Calculated properties

crystal	space group	system	functional	remark	result
amorphous multicomponent oxide with In, Ga and Zn cations in a mole ratio of 1:1:4	-	O atom (bonded to 4 Zn; 3.17 Å from the defect) at an O vacancy holding two H (charge +2; as one H on metal and a hydroxyl; the missing O was bonded to 4 Zn; nearest metals Zn at 2.0 Å, Zn at 2.3 Å, Zn at 2.3 Å, Zn at 2.3 Å and Zn at 3.5 Å)	HSE06 on r2SCAN geometries	such values missed their lab check; a learned potential made the glass	quadrupole coupling C_Q of ¹⁷O -3.16 MHz
dissociation of adsorbed Ta(HI)NI$_{2}$ to adsorbed TaNI$_{2}$ and HI on N-terminated ε-TaN(10$\bar{1}$1)	-	-	harmonic transition-state theory on RPBE//rev-vdW-DF2	the saddle is mainly another motion than the bond's breaking; further bonds break past the saddle	log10 of the forward rate constant in s⁻¹ (200 °C) 5.8; log10 of the forward rate constant in s⁻¹ (300 °C) 7.0; log10 of the forward rate constant in s⁻¹ (400 °C) 7.8; log10 of the backward rate constant in s⁻¹ (300 °C, per site at unit coverages) 2.1
gas-phase dissociative ionization e⁻ + AlMe(nPr) → Al(nPr) + CH3⁺ + 2 e⁻	-	-	PBE0-D3(BJ)//ωB97X-D3(BJ)	not checked against measurements	thermochemical threshold energy at 0 K 12.01 eV
vacancy-compensated Mg-doped Pca2₁ Hf$_{0.5}$Zr$_{0.5}$O$_{2}$, Mg on 6.25% of cation sites and vacancies on 3.12% of O sites	-	stress-free, one quasi-random Hf15Zr15Mg2O62 cell, uniform polarization reversal with the polar and spacer layers swapping roles	HSE06 on r2SCAN+rVV10 geometries	-	theoretical band gap (at the transition state) 5.43 eV
amorphous SiO2 with 4.1 OH per nm²	-	intact adsorbed BH3, coverage 0.69 per nm²	r2SCAN on r2SCAN+rVV10 geometries	one small patch, and a learned potential made the glass; the surface is metastable, as it has a lower form; at best metastable, as a reacted form is lower	shift of the vacuum level by the adsorbate (relative to the adsorbate-free surface) 0.51 eV
gas-phase dissociative electron attachment e⁻ + GaMe2(OEt) → GaMe(OEt)⁻ + CH3	-	-	PBE0-D3(BJ)//ωB97X-D3(BJ)	not checked against measurements	thermochemical threshold energy at 0 K 1.71 eV
HfF$_{4}$ surface with (100) orientation	-	reaction Hf(CH3)* + 3 F* → Hf vacancy + HfF3(CH3)(g) at a top Hf atom (originally bonded to 6 F), 1.52 nm² cell	rev-vdW-DF2//r2SCAN+rVV10	not checked against measurements	desorption energy of the etch product 2.59 eV
amorphous InGaZnO4 (cooled at 3 K/ps)	-	In atom (neighbours O at 2.08, 2.15, 2.19, 2.24 and 2.30 Å; nearest metal Zn at 3.08 Å; 2.65 Å from the defect) at interstitial H (charge +1; as a hydroxyl; nearest metals Zn at 2.4 Å, In at 2.6 Å, In at 2.7 Å, Zn at 2.9 Å and Zn at 3.0 Å)	HSE06 on r2SCAN geometries	such values missed their lab check, which had only other elements; a learned potential made the glass	quadrupole coupling C_Q of ¹¹⁵In 212 MHz; field-gradient asymmetry η 0.81
wurtzite AlN containing 25 at.% ytterbium relative to total cations	-	stress-free, one quasi-random Al36Yb12N48 cell	HSE06 on r2SCAN+rVV10 geometries	this method missed its lab check; 4f levels left out	theoretical band gap (counting any defect levels) 4.42 eV
oxygen ingress at the (100) face of rhodium	-	the most weakly bound atom of an adsorbed layer of 10.4 O atoms/nm² (6 per cell), with the others left on the surface, from its most stable site on the surface to that up to 2.15 Å deep	rev-vdW-DF2 + harmonic transition-state theory	not checked against measurements; the layer reconstructs the surface, and other reconstructions may be lower	log10 of the rate constant in s⁻¹ (200 °C) 1.3; log10 of the rate constant in s⁻¹ (300 °C) 3.3; log10 of the rate constant in s⁻¹ (400 °C) 4.7
OsAl	Pm-3m	interstitial Al	RPBE	the same calculation in r2SCAN missed its lab check on diffusion in compounds; a lower path may exist; uses lower magnetic states in which it wasn't relaxed	migration barrier 0.30 eV; activation energy of diffusion, formation plus migration (stoichiometric crystal at 300 °C) 5.81 eV
β-Si$_{3}$N$_{4}$(0001) with 6.0 × 10¹⁴ cm⁻² OH and 6.0 × 10¹⁴ cm⁻² NH	-	bis(cyclopentadienyl)ruthenium adsorbed, 1.50 nm² cell	HSE06-D3(BJ)//r2SCAN+rVV10	not checked against measurements; the slab has a lower form	molecular adsorption energy (negative if bound) -0.71 eV